InAlSe2 (space group I4/mcm) by SG4 → lowest zone-centre optic mode frequency (negative when imaginary) 28.68 1/cm
ordered Cd0.6Zn0.4Te (space group I-4m2, no. 119) by PET-MAD-S 1.6 (machine-learned potential) → lowest zone-centre optic mode frequency (negative when imaginary) 31.00 1/cm
Pd2 Sn3 (space group P6_3/mmc, no. 194) by PET-OMat-S (machine-learned potential) → lowest zone-centre optic mode frequency (negative when imaginary) 41.16 1/cm
Ir2 Ta1 Ti1 (space group P4/mmm, no. 123) by PBEsol → lowest zone-centre optic mode frequency (negative when imaginary) 90.32 1/cm
Ti4CoCu3 (space group I4mm) by PET-OMat-S (machine-learned potential) → lowest zone-centre optic mode frequency (negative when imaginary) 68.47 1/cm
Sc5Sb4S (space group I4/mmm) by PBEsol → lowest zone-centre optic mode frequency (negative when imaginary) 42.07 1/cm
Co1 Ir1 Ti4 (space group P4/mmm, no. 123) by PBEsol → lowest zone-centre optic mode frequency (negative when imaginary) 112.0 1/cm
Co1 Pd2 Pt2 (space group I4/mmm, no. 139) by EAM (force field) → lowest zone-centre optic mode frequency (negative when imaginary) 69.47 1/cm
TiCo6Sn6 (space group P6/mmm) by PBEsol → lowest zone-centre optic mode frequency (negative when imaginary) 68.43 1/cm
Cr5MnRh6 (space group Cmmm) by SevenNet-l3i5 (machine-learned potential) (remark: not the ground state) → lowest zone-centre optic mode frequency (negative when imaginary) 77.54 1/cm
Mo1 N1 Zr1 (space group P4/nmm, no. 129) by PET-OMAD-S (machine-learned potential) → lowest zone-centre optic mode frequency (negative when imaginary) 142.5 1/cm
In2 Pd1 Sc1 (space group Cmcm, no. 63) by MACE-MPA-0 (machine-learned potential) → lowest zone-centre optic mode frequency (negative when imaginary) 60.41 1/cm